the gas-phase reaction Li(OEt) → Li + OEt
functional: a collision-limit estimate on PBE0-D3(BJ)
remark: not checked against measurements
upper limit of log10 k∞ (k∞ in s⁻¹) at 200 °C: -21.4
upper limit of log10 k∞ (k∞ in s⁻¹) at 300 °C: -14.7
upper limit of log10 k∞ (k∞ in s⁻¹) at 400 °C: -10.0

GdScO<sub>3</sub> with the perovskite structure, (001) epilayer with +1% biaxial strain, sp. gr. P21/m
functional: LDA
remark: not checked against measurements; 4f levels left out
computed E<sub>gap</sub>: 4.49 eV

bare C54-TiSi2(001), N atom (in C8H24N4Ta; bonded to 2 C and Ta; N-C 1.44 to 1.46 Å, N-Ta 2.04 Å) of reacted Ta(NMe2)5 (split into C8H24N4Ta (on Si and Ti) and C2H6N (on Ti)), coverage 0.64 per nm²
functional: PBEsol ΔSCF on r2SCAN+rVV10 geometries
remark: not checked against measurements; the thin slab distorts; the surface is metastable, as it has a lower form; other products may be lower
N 1s core-electron binding energy shift ΔCEBE relative to the mean over non-equivalent N atoms with 2 C and Ta as bonded neighbours in Ta(NMe2)5 vapour, after adding the work function of the surface without the adsorbate: -0.66 eV

gaseous IrCp(OH2), name: aqua(cyclopentadienyl)iridium
functional: ωB97M-V without VV10//ωB97X-D3(BJ)
remark: not checked against measurements; a ground state's spin is unsure
average static electronic dipole polarizability: 15.6 Å³

Mo-Al compound MoAl<sub>5</sub> (P6<sub>3</sub>22), r2SCAN-optimized geometry
functional: r2SCAN+SOC
areal ballistic conductance for transport normal to the (0001) plane: 0.275 ×10¹⁵ S/m²
areal ballistic conductance for transport normal to the (10-10) plane: 0.307 ×10¹⁵ S/m²
areal ballistic conductance for transport normal to the (11-20) plane: 0.312 ×10¹⁵ S/m²
areal ballistic conductance for transport normal to the (10-11) plane: 0.295 ×10¹⁵ S/m²

clean W(110), reacted W(CO)6 (split into C5O5W (on W) and CO (on W)), areal coverage of 0.88 per square nanometer
functional: r2SCAN on r2SCAN+rVV10 geometries
remark: other products may be lower
work function with the adsorbate present: 5.15 eV

clean Ru(0001), Si atom (bonded to H, and to 3 Ru of the surface) of intact adsorbed SiH2, areal coverage of 0.99 per square nanometer
functional: r2SCAN ΔSCF on r2SCAN+rVV10 geometries
remark: not checked against measurements; partly dissociated, with a bond stretched by over 18%; at best metastable, as a reacted form is lower
E<sub>B</sub>(Si 2p3/2) + Φ(adsorbate-free surface) − E<sub>B</sub>(Si 2p3/2 of Si bonded to 2 H in gas-phase SiH<sub>2</sub>): -4.06 eV
initial-state (IS) shift of the Si 2p3/2 core-electron binding energy from that of Si attached to 2 H in gaseous SiH<sub>2</sub>, corrected by adding the adsorbate-free surface's work function: 0.35 eV
screening contribution ΔE<sub>scr</sub> to the Si 2p3/2 XPS shift from Si with 2 H nearest neighbours in SiH<sub>2</sub> vapour, after adding the surface's pre-adsorption work function: -4.41 eV

amorphous InGaZnO4 of low density (5.24 g/cm³), Ga atom (bonded to 4 O; 3.53 Å from the defect) at an O vacancy holding one H (charge +1; as H on metal; the missing O was bonded to 2 In and 2 Zn; nearest metals In at 2.2 Å, Zn at 2.3 Å, Zn at 3.2 Å, In at 3.3 Å and Ga at 3.5 Å)
functional: r2SCAN
remark: not checked against measurements; a learned potential made the glass; includes a lasting rearrangement of the glass; without the cell's charged background, about 0.2 eV higher per unit of positive charge; with the core hole its sign may differ
ΔE<sub>B</sub>(Ga 1s, initial state) with respect to the pristine-film Ga average: 0.01 eV
initial-state chemical shift of the Ga 1s XPS binding energy from the same atom's defect-free value: 0.04 eV